Simulation summary

## tetragonal HoNiSi4 (I4/mcm)
DFT (PBE) results
E_form: -0.33 eV per atom

## Sc5In2N7 (C2/m), C2/m order with 48% unlike pairs
DFT (PBE) results
E_form: -1.22 eV per atom

## Fe2Mo (P63/mmc)
DFT (PBEsol) results
remark: doubtful
E_form: -0.07 eV per atom

## TiFe3O6 (R3)
vdW-DF-cx results
remark: doubtful: it includes the strain energy of another functional's geometry
E_form: -1.94 eV per atom

## rhombohedral CdZnS2 (R3m)
PBEsol+D3(BJ) results
E_form: -0.74 eV per atom

## monoclinic Li2VO3 (Cc)
DFT (PBE) results
E_form: -2.27 eV per atom

## trigonal WTiSe3Te (P3m1)
PBE+D3(BJ) results
E_form: -0.64 eV per atom

## orthorhombic Fe4STe3 (Amm2)
r2SCAN meta-GGA results
remark: doubtful: it includes the strain energy of another functional's geometry
E_form: -0.08 eV per atom